DFT results

compound & case & theory & remark & Mn impurity moment [Bohr magnetons] \\
\hline
Mn_Ni at the Σ7 (321)[-111] STGB in CsCl-type NiAl & 1.09 at/nm² of solute & PBEsol & - & 2.93 \\
manganese substituted for nickel at the (111) twin boundary in MnP-structured NiSi & 0.88 at/nm² of solute & PBEsol & - & 1.88 \\
Mn-doped Σ11(332)[1-10] symmetric tilt grain boundary in bcc Mo & on Mo sites, solute coverage 4.3 atoms/nm² & LDA & the functionals differ on the solute's moment & 0.00 \\